Calculated properties

* adsorbed SiHBr₂ on Si-terminated tetragonal MoSi₂(112): RPBE//rev-vdW-DF2 (remark: the same calculation in rev-vdW-DF2 missed its lab check) ΔEf (vs. HBr(g), SiH₄(g), H₂(g)) -1.90 eV
* alpha-Bi₂Te₃, boron incorporated on the tellurium sublattice (B_Te), 6c site, 3 Bi and 2 Te neighbors at an average distance of 3.36 Å: HSE dNN(B–Te) at q = +3 2.27 Å, displacement of B from the lattice site in charge state +3 2.75 Å, dNN(B–Te) at q = -1 2.28 Å, displacement of B from the lattice site in charge state -1 2.69 Å
* clean monoclinic ZrO₂(1̄11) surface, C atom (bonded to H, O and 2 C) of intact adsorbed iPrOH, areal coverage of 0.75 per square nanometer: r2SCAN+rVV10 length of the C–H bond 1.10 Å, length of the C–O bond 1.44 Å, bond length d(C-C) 1.51 Å, Δz above the uppermost heavy atom of the adsorbate-free surface 1.9 Å
* P21/c-phase HfO₂ doped with tin (6.25% of cations) and containing uncompensated oxygen vacancies (1.56% of oxygen sites), fully relaxed, single Hf₃₀Sn₂O₆₃ SQS: HSE06 on r2SCAN+rVV10 geometries (remark: not checked against measurements) ΔE relative to the polar Pca2_1 phase -55.4 meV per formula unit
* distorted, bare (100) slab of cubic TaN, C atom (in C3H9Si; bonded to 3 H and Si; C-Si 1.89 Å; one of 2 alike) of reacted SiMe3Cl (split into C3H9Si (on Ta) and Cl (on Ta)), areal coverage of 0.65 per square nanometer: r2SCAN ΔSCF on r2SCAN+rVV10 geometries (remark: not checked against measurements; the thin slab distorts; the surface is metastable, as it has a lower form; the slab is probably too thin, so it may be 0.4 eV off; other products may be lower) binding-energy shift ΔEB of the C 1s level from that of C bound to 3 H and Si in gaseous (CH3)3SiCl after addition of the adsorbate-free surface's work function φ -2.72 eV, initial-state part of the C 1s shift (relative to C bonded to 3 H and Si in gaseous SiMe3Cl, after adding the adsorbate-free surface's work function) -0.83 eV, final-state (screening) part of the C 1s shift (relative to C bonded to 3 H and Si in gaseous SiMe3Cl, after adding the adsorbate-free surface's work function) -1.89 eV
* low quartz (SiO₂), fluorine-hydrogen pair (Fᵢ–Hᵢ), charge +1, spin 1/2, about C1 symmetry, nucleus: Si with 4 O at 1.60 to 1.63 Å, 3.06 Å from the atom with the most spin: r2SCAN on HSE06 geometries (remark: HSE06, which gave the structure, may spread the hole too far; the isotropic part lacks core polarization) ²⁹Si isotropic hf coupling (Axx + Ayy + Azz)/3 2.68 MHz, axial spin-dipolar term b of the ²⁹Si A-tensor (A∥ = a_iso + 2b) -0.74 MHz
* H/Si(100)-(2×1) with H-Si-Si-H dimers, etch step (*Si)2(*SiH)Si(OCH3) + H2O(g) → (*Si)2Si(OCH3)(OH) + *SiH2 (H2O breaking the Si-Si dimer bond), 1.18 nm² surface cell: transition-state theory on r2SCAN+rVV10 (remark: this method missed its lab check on barriers) log10 reaction rate (s⁻¹ per free site, from gas, 1 Torr, 25 °C) -15.0, log10 reaction rate (s⁻¹ per free site, from gas, 1 Torr, 250 °C) -7.5, log10 reaction rate (s⁻¹ per free site, from gas, 1 Torr, 600 °C) -3.4, log10(k/s⁻¹) for barrier crossing from the adsorbed state at 25 °C -10.4, log10(k/s⁻¹) for barrier crossing from the adsorbed state at 250 °C -0.8, log10(k/s⁻¹) for barrier crossing from the adsorbed state at 600 °C 4.3
* the reaction CH3CO* → CH3* + CO* on Ir(111): optB88-vdW//rev-vdW-DF2 (remark: not checked against measurements) energy of reaction with all species adsorbed separately -0.51 eV